DFT results

Compound	Symmetry	System	Theory	Result
tetragonal ordered SrPd₂Ge₁.₅Si₀.₅	P4̄m2	Au dopant on a Pd site (site 3 of 3), 1 in 16	r2SCAN	a-axis lattice constant 4.372 Å; unit-cell parameter c 10.25 Å; ⟨dNN⟩ (dopant site, 5-fold coordination) 2.630 Å; change in average atomic volume 0.591 %
monoclinic TaV₅C₆	C2/m	neutral vanadium vacancy (site 3 of 3), 36-atom cell	rev-vdW-DF2	D(E) averaged from about 0.4 eV below to about 0.4 eV above EF 0.479 states/eV per atom
Y5ZrN6	C2/m	O substituting for N (site 1 of 2), 1 in 18	r2SCAN	substitutional energy -2.54 eV
rocksalt neptunium monoarsenide	-	-	HSE06	total magnetic moment per atom 1.89 Bohr magnetons per atom
TiZnGa	-	(11-20) film, about 8 Å thick	HSE06	D(E) averaged from about 0.2 eV below to about 0.2 eV above EF 0.445 states/eV per atom
PtAu4Ag4	I4/mmm	(001) surface, 8.2 Å film	r2SCAN	work function 4.70 eV
hexagonal Fe₂Co₃	P6̄m2	Ir dopant on a Co site (site 4 of 4), 16.7% Ir	optB86b-vdW	D(E) averaged from about 0.4 eV below to about 0.4 eV above EF 1.522 states/eV per atom; near-EF spin polarization -18.84 %; net spin magnetization integrated over the cell 17.55 μB; maximum local spin moment 2.435 μB
monoclinic ruthenium diselenide (RuSe₂)	C2/m	isolated sheet, 3 layers	rVV10	electron affinity 4.63 eV